Calculated properties

Task: estimate the r2SCAN result for RuAsSe (space group P21).
Answer: second-order elastic constant C46 -23.5 GPa

Q: What does r2SCAN give for CaSc2TiO6 (space group R3)?
A: The second-order elastic constant C15 is 14.2 GPa.